Calculated properties

| compound | symmetry | expt. | functional | result |
|---|---|---|---|---|
| cubic ruthenium copper phosphide (RuCuP) | F$\bar{4}$3m | - | r²SCAN | density 8.081 g/cm³; mean distance to the nearest neighbour 2.355 Å; lattice constant a 5.438 Å; mean distance from the Cu site to its 4 nearest neighbours 2.355 Å |
| orthorhombic S$_2$Si | Pnnm | S2Si (orthorhombic, Ibam): density = 2.02 g/cm³ | r²SCAN | density 2.975 g/cm³; mean distance to the nearest neighbour 2.236 Å; lattice constant a 5.356 Å; lattice constant b 5.816 Å; lattice constant c 3.304 Å; mean distance from the Si site to its 6 nearest neighbours 2.323 Å |
| rhombohedral COV$_2$ | R3m | - | r²SCAN | density 5.955 g/cm³; mean distance to the nearest neighbour 2.026 Å; lattice constant a 2.859 Å; lattice constant c 15.35 Å; mean distance from the V site to its 6 nearest neighbours 2.092 Å |
| orthorhombic aluminum tantalum oxide (Al$_3$TaO$_7$) | C222$_1$ | - | r²SCAN | density 5.626 g/cm³; mean distance to the nearest neighbour 1.868 Å; lattice constant a 7.296 Å; lattice constant b 9.507 Å; lattice constant c 6.364 Å; mean distance from the Al site to its first shell of neighbours 2.100 Å |
| RbAgF2 | R-3m | - | HSE06 | density 3.649 g/cm³; mean distance to the nearest neighbour 2.236 Å; lattice constant a 4.170 Å; lattice constant c 20.97 Å; mean distance from the Rb site to its 6 nearest neighbours 2.811 Å |
| rhombohedral Al$_4$As$_2$NP | R3m | - | r²SCAN | density 3.319 g/cm³; mean distance to the nearest neighbour 2.220 Å; lattice constant a 3.763 Å; lattice constant c 37.06 Å; mean distance from the Al site to its first shell of neighbours 2.298 Å |
| tetragonal ordered Cd$_{0.5}$Zn$_{0.5}$PbBi$_2$ | I$\bar{4}$ | - | r²SCAN | density 7.817 g/cm³; mean distance to the nearest neighbour 2.823 Å; lattice constant a 6.689 Å; lattice constant c 13.56 Å; mean distance from the Bi site to its 4 nearest neighbours 2.914 Å |
| orthorhombic niobium molybdenum nitride (Nb$_4$MoN$_5$) | Amm2 | - | PBEsol | density 8.510 g/cm³; mean distance to the nearest neighbour 2.199 Å; lattice constant a 2.843 Å; lattice constant b 14.60 Å; lattice constant c 5.056 Å; mean distance from the Mo site to its 6 nearest neighbours 2.190 Å |